DFT results

r²SCAN gives trigonal CoSn$_{4}$ in P3$_{1}$21 a ratio of absorption cross-section to particle volume for a small sphere suspended in water at wavelengths of 400 to 700 nm of 6.9 μm²/μm³ and a ratio of absorption cross-section to particle volume for a small sphere suspended in water at wavelengths of 700 to 1350 nm of 2.2 μm²/μm³.